Simulation summary

Task: estimate the r²SCAN+rVV10 result for the (101) surface of PbHfF8 (I-4m2).
Answer: semilocal IP 10.79 eV and EA (semi-local DFT) 7.69 eV

Q: What does HSE06+D3 give for wurtzite aluminium phosphide?
A: The theoretical direct band gap is 3.34 eV, the ρ is 2.42 g cm⁻³ and the formation energy ΔE<sub>cp</sub> relative to the most competing phases is 6 meV/atom.
Experimentally, AlP (F-43m) has a smallest direct gap of 3.55 eV (300 K). Experimentally, AlP (cubic, F-43m) has a density of 2.4 g/cm³ (300 K).

Task: estimate the r2SCAN result for B<sub>2</sub>Gd<sub>3</sub>N<sub>3</sub>Ni<sub>2</sub> (I4/mmm, no. 139).
Answer: V/N 12 A^3/atom

Q: What does r2SCAN give for As<sub>6</sub>Ni<sub>9</sub>Sb<sub>4</sub> (P2<sub>1</sub>/m, no. 11)?
A: The V/N is 16 A^3/atom.

Task: estimate the r2SCAN result for InLa<sub>2</sub>Ni (Cmcm, no. 63) (remark: the magnetic order is undecided).
Answer: site magnetic moment (max.) 0.33 Bohr magnetons, μ_0M_s 0.08 T, absolute value of the spin polarization at E<sub>F</sub> 16 % and energy by which FM order is favored over the best competing order 2 meV per magnetic atom

Q: What does r²SCAN+rVV10 give for cubic antiperovskite AlLa<sub>3</sub>N?
A: The E<sub>form</sub> is -0.9 eV per atom.

Task: estimate the NEVPT2 result for InLa<sub>3</sub>O<sub>6</sub> (R-3, no. 148).
Answer: ⁴A2→⁴T2 transition energy of Cr³⁺ 1.98 eV and energy of the ⁴T1(F) ligand-field band of trivalent chromium 2.97 eV

Q: What does r2SCAN give for BaO<sub>5</sub>Ra<sub>2</sub>Zr (P4/nmm, no. 129)?
A: The elongation of the crystal's equilibrium form is 1, the equilibrium morphology flatness is 1.73, the surface area fraction of the dominant form on the equilibrium crystal shape is 49 %, the area-weighted mean surface energy from the Wulff construction is 0.63 J/m^2, the ΔE<sub>f</sub> (5 nm particle) is -3.033 eV per atom and the Wulff crystal sphericity is 0.83.

Task: estimate the HSE06 result for Ag3AsS4 (Pmn21).
Answer: theoretical E<sub>gap</sub> 1.6 eV

Q: What does r2SCAN give for CaCeBi2O6 (P-1)?
A: The theoretical E<sub>gap</sub> is 2.0 eV.

Task: estimate the HSE06, with the vacuum from r²SCAN+rVV10 result for the molybdic oxide-II (0 0 1) surface (P2<sub>1</sub>/m, no. 11).
Answer: HSE06 ionisation potential (IP) 9.61 eV and E<sub>vac</sub> − E<sub>C</sub> (HSE06) 6.33 eV
When MoO3 (Pnma) is measured, the ionisation energy is 9.5 eV and the electron affinity is 6.4 eV.

Task: estimate the r2SCAN result for CsAlS2 (C2/c).
Answer: E<sub>form</sub> -1.6 eV per atom